Calculated properties

1. KInCl₄ (I4₁/a): r²SCAN (remark: doubtful) hole effective mass mh* harmonically averaged over directions 2.832 m_e
2. In₂TiF₆ (C2/m): PBEsol hole effective mass mh* harmonically averaged over directions 0.686 m_e, arithmetic mean of the Voigt and Reuss shear moduli 6.99 GPa, Hill-averaged Young's modulus 18.25 GPa, speed of sound (longitudinal, polycrystalline) 2.453 km s⁻¹, S-wave velocity of the polycrystalline material 1.296 km s⁻¹, elastic Debye temperature θD 166.6 K
3. Mg₂HgSSe₂ (P3m1): r2SCAN+SOC hole effective mass mh* harmonically averaged over directions 0.289 m_e
4. LiHfPtTl (F-43m): TASK hole effective mass mh* harmonically averaged over directions 0.416 m_e
5. CsTaOBrF₃ (P1): HSE06+D3(BJ) (remark: doubtful) hole effective mass mh* harmonically averaged over directions 4.770 m_e
6. InAl4As4Sb (R3m): LAK hole effective mass mh* harmonically averaged over directions 0.280 m_e
7. PoGa₂Te₄ (I4/m): PBEsol hole effective mass mh* harmonically averaged over directions 0.400 m_e, arithmetic mean of the Voigt and Reuss shear moduli 18.92 GPa, Hill-averaged Young's modulus 44.03 GPa, elastic stiffness coefficient c11 47.85 GPa, elastic stiffness coefficient c12 1.47 GPa
8. Zn2SiO4 (I-42m): r²SCAN hole effective mass mh* harmonically averaged over directions 1.768 m_e
9. Mo₄TeSSe₆ (Cm): BEEF-vdW (remark: doubtful) hole effective mass mh* harmonically averaged over directions 1.259 m_e
10. RbLi₂Sb (R3̄m): mBEEF hole effective mass mh* harmonically averaged over directions 0.370 m_e
11. K₄TeSe (P4/mmm): HISS+SOC (remark: doubtful) hole effective mass mh* harmonically averaged over directions 2.090 m_e
12. SrCaSc₄O₈ (F4̄3m): r²SCAN hole effective mass mh* harmonically averaged over directions 1.603 m_e, Γ-point frequency of the computational cell's topmost phonon branch 648.2 cm-1, alloy formation enthalpy from the Fd3̄m parent compounds CaSc₂O₄ and SrSc₂O₄ 3.454 meV per atom
13. Sn₂SiS₃Se₃ (P3m1): LDA (remark: doubtful: the gap is so narrow that the bands may be inverted) hole effective mass mh* harmonically averaged over directions 0.532 m_e
14. SrAg₂S₂ (I4₁/amd): MS-PBEl hole effective mass mh* harmonically averaged over directions 0.518 m_e
15. Mg₂CdHg₄S₇ (R3m): mTASK hole effective mass mh* harmonically averaged over directions 0.395 m_e
16. BaScAgSe3 (Cmcm): GAM hole effective mass mh* harmonically averaged over directions 0.451 m_e